Calculated properties

* BiMg2O2(PO4) (Cmcm), neutral O vacancy defect: r2SCAN meta-GGA ΔM_tot per vacancy 0.00 μB
* Ag3AsSe4 (Pmn21), neutral Ag vacancy defect: r²SCAN+rVV10 ΔM_tot per vacancy 0.00 μB